formula & case & functional & remark & result \\
\hline
a regular Al-O bond near the interface of amorphous Al2O3 on monolayer MoS2 & 2.1 Å into the amorphous Al2O3 from interface 1, total charge 0, reaction: Al-O + H2 → Al-H + H-O & r2SCAN+rVV10 & one path at one site in one model; may include a change elsewhere in the stack; not checked against measurements & ΔE$_{IS}$ vs. neutral site + H$_2$(g) 0.75 eV; ΔE$_{TS}$ vs. neutral site + H$_2$(g) 2.51 eV \\
missing O atom near the interface of amorphous HfO$_2$ with amorphous SiO$_2$, atomistic model 2 & 0.6 Å into the amorphous SiO2 from interface 1, total charge 0, reaction: the O vacancy + H2 → 2 H on its cations & r²SCAN & one path at one site in one model; the bonds that change differ from those named; not checked against measurements & ΔE$_{IS}$ vs. neutral site + H$_2$(g) 0.33 eV; ΔE$_{TS}$ vs. neutral site + H$_2$(g) 2.53 eV; final-state energy on the reaction path, measured from the unreacted neutral site and isolated H$_2$ -0.06 eV \\